DFT results

r2SCAN gives silver diffusion along the (11-22)[1-100] symmetric tilt grain boundary in hexagonal close-packed ruthenium (remark: this method missed its lab check) an energy difference between substitutional Ag and the most stable state of Ag there of 0.00 eV and an excess energy of the Ag_Ru–V_Ru defect complex over the most favorable Ag state there of 1.88 eV.